First-principles data

r2SCAN meta-GGA run on BaAg2Ge2 (I4/mmm) finished: bulk modulus B_0 = 64 GPa
DFT (PBEsol) run on LaRh5Si2 (Immm) finished: bulk modulus B_0 = 187 GPa